Calculated properties

## parallel bilayer of BN midway between Ab Bc and Ab Ca stacking, under a vertical pressure of 8 GPa, sites lettered from the bottom, anions in capitals
r2SCAN+rVV10 results
remark: not checked against measurements
energy (enthalpy) relative to Ab Bc stacking: 13.64 meV per unit cell
interlayer spacing between the facing atomic planes: 2.948 Å